Crystal; System; Method; Remark; Stable charge across the gap of monolayer MoS2 [e]
O dangling bond (backed by one Si) with added H near the interface of amorphous SiO2 on monolayer MoS2; 2.4 angstroms inside the SiO2 (amorphous) from interface 2; HISS; "one site in one model; shallow levels aren't counted; a lower structure may be missing"; 0.00
V_O near the interface of amorphous Al2O3 deposited on monolayer MoS2; layer: amorphous Al2O3, distance from interface 2: 2.8 Å, bonded atoms: 3 Al; HSE06+D3(BJ); "one site in one model; shallow levels aren't counted; a nearby site is lower; a lower state of another sort isn't counted; a lower structure may be missing"; 2